Computed values

We ran r2SCAN+rVV10 on a t-Hf₀.₅Zr₀.₅O₂ (001) slab in vacuum (P42/nmc, 4 cation layers) (indices defined for lattice constants 3.6, 3.6, 5.2 Å, hafnium and zirconium occupying alternate planes, nothing adsorbed) (remark: not checked against measurements) and found that its relative energy of the parent bulk polymorph, referenced to bulk monoclinic P21/c is 94.5 meV per cation.
We ran LDA on r2SCAN+rVV10 geometries on a t-ZrO₂ (001) slab in vacuum (P42/nmc, 4 cation layers) (indices based on a 3.6 × 3.6 × 5.2 Å unit cell, F substituted for 2 O per 26 Å² on each face, 2 F per O removed) (remark: not checked against measurements) and found that its relative energy of the parent bulk polymorph, referenced to bulk monoclinic P21/c is 54.7 meV per cation.
When an unsupported (111) nanosheet comprising 5 cationic layers of orthorhombic Pca21-HfO₂ (polarization along c, 2 OH⁻ adsorbed on the positive surface and 2 H⁺ on the negative surface per 45 Å² cell) is calculated with r2SCAN+rVV10 (remark: not checked against measurements), the relative energy of the parent bulk polymorph, referenced to bulk monoclinic P21/c is 44.8 meV per cation.